PBEsol run on monoclinic MgZn3S4 (Pm, no. 6), +2.4% uniaxial strain along [010] finished: longest distance from S to its first shell of neighbours = 2.445 Å, mean transverse strain = -0.741 %
PBE run on orthorhombic K2Au4CdS4 (Ibam, no. 72) finished: longest distance from S to its first shell of neighbours = 2.328 Å
PBE run on alpha-anhydrous cadmium sulfate finished: longest distance from S to its first shell of neighbours = 1.508 Å
PBE run on Sr2ZnS3 (Pnma), -2.4% biaxial strain in the (001) plane finished: longest distance from S to its first shell of neighbours = 2.386 Å, strain normal to the (001) plane = 2.112 %
PBEsol run on orthorhombic Sc2PbS4 (Pnma, no. 62), -1.2% biaxial strain in the (001) plane finished: longest distance from S to its first shell of neighbours = 2.600 Å, strain normal to the (001) plane = 1.008 %
rev-vdW-DF2 run on monoclinic SnZnS2 (Pm, no. 6), -1.5% biaxial strain in the (010) plane finished: longest distance from S to its first shell of neighbours = 2.298 Å, strain normal to the (010) plane = 0.712 %
r2SCAN+D3(BJ) run on orthorhombic NbW3S8 (Imm2, no. 44), -2% biaxial strain in the (010) plane finished: longest distance from S to its first shell of neighbours = 2.438 Å, strain normal to the (010) plane = 0.651 %
PBEsol run on monoclinic Sn2STe (Pm, no. 6), -0.75% biaxial strain in the (010) plane finished: longest distance from S to its first shell of neighbours = 2.741 Å, strain normal to the (010) plane = 0.451 %
r2SCAN+D3(BJ) run on monoclinic CuC5N3H4S (P2_1, no. 4), at 6 GPa finished: longest distance from S to its first shell of neighbours = 1.621 Å, change in volume = -16.39 %
PBE+D3(BJ) run on orthorhombic Nb2WMoS8 (Pmm2, no. 25), +3% uniaxial strain along [100] finished: longest distance from S to its first shell of neighbours = 2.461 Å, mean transverse strain = -0.556 %
PBE+D3(BJ) run on monoclinic SnSSe (Cm, no. 8), -1.6% biaxial strain in the (001) plane finished: longest distance from S to its first shell of neighbours = 2.600 Å, strain normal to the (001) plane = 1.520 %
PBE+D3(BJ) run on monoclinic diantimony trisulfide (Sb2S3) (C2/m, no. 12), -1.5% uniaxial strain along [100] finished: longest distance from S to its first shell of neighbours = 2.669 Å, mean transverse strain = 0.523 %
r2SCAN+D3(BJ) run on Ta2MoReS8 (Cm), -1.2% biaxial strain in the (100) plane finished: longest distance from S to its first shell of neighbours = 2.457 Å, strain normal to the (100) plane = 0.569 %
PBE+D3(BJ) run on monoclinic TaNb3S8 (P2/m, no. 10), -1% biaxial strain in the (001) plane finished: longest distance from S to its first shell of neighbours = 2.465 Å, strain normal to the (001) plane = 0.336 %
PBE+D3(BJ) run on monoclinic ZrPtS4 (P2/m, no. 10), -3% biaxial strain in the (100) plane finished: longest distance from S to its first shell of neighbours = 2.531 Å, strain normal to the (100) plane = 2.439 %
r2SCAN run on orthorhombic NaCuH2S2 (Pccm, no. 49), +1% biaxial strain in the (010) plane finished: longest distance from S to its first shell of neighbours = 1.352 Å
PBE+D3(BJ) run on monoclinic Mo4S3Se2Te3 (Pm, no. 6), +1% biaxial strain in the (001) plane finished: longest distance from S to its first shell of neighbours = 2.431 Å, strain normal to the (001) plane = -0.478 %
PBE+D3(BJ) run on NbWS4 (Cm), +2.4% biaxial strain in the (100) plane finished: longest distance from S to its first shell of neighbours = 2.490 Å, strain normal to the (100) plane = -0.790 %
PBE+D3(BJ) run on monoclinic MoCrO3S3 (Pm, no. 6), at 4.5 GPa finished: longest distance from S to its first shell of neighbours = 2.141 Å, change in volume = -19.65 %
PBEsol run on monoclinic HfZrTi2S8 (Pm, no. 6), -2.4% biaxial strain in the (001) plane finished: longest distance from S to its first shell of neighbours = 2.861 Å, strain normal to the (001) plane = 2.492 %
PBEsol run on Li12Mn4SO11 (Amm2), +3% biaxial strain in the (010) plane (remark: not the ground state) finished: longest distance from S to its first shell of neighbours = 2.252 Å, strain normal to the (010) plane = -1.338 %
PBE run on orthorhombic LiNbSO (Pmm2, no. 25) finished: longest distance from S to its first shell of neighbours = 2.401 Å
PBEsol run on CrCS (Pmn21) finished: longest distance from S to its first shell of neighbours = 1.715 Å
PBEsol run on monoclinic InNbO2S2 (P2_1, no. 4), +0.8% biaxial strain in the (001) plane finished: longest distance from S to its first shell of neighbours = 3.205 Å, strain normal to the (001) plane = -0.407 %